DFT results

formula	symmetry	case	functional	remark	total spin moment m_s of the cell [Bohr magnetons]	largest atomic spin magnetic moment [Bohr magnetons]
monoclinic Mo4SSe7	Pm, No. 6	Sb on the Se site (Sb_Se) (site 5 of 7), 1/14 substitution	LDA	doubtful: the moment doesn't fit the electron count, so bands are partly filled on this k-mesh	0.541	0.091
β-beryllium oxide	-	neutral Be vacancy (V_Be), 32 atoms per supercell	PBEsol	-	2	0.335
nitratine (NaNO3)	R-3c	Hg substituting for Na, 1 in 8	PBEsol+D3	-	1	0.337
InAlP2	P-4m2	neutral P vacancy, 32-atom cell	PBEsol	doubtful: the moment doesn't fit the electron count, so bands are partly filled on this k-mesh	0.705	0.052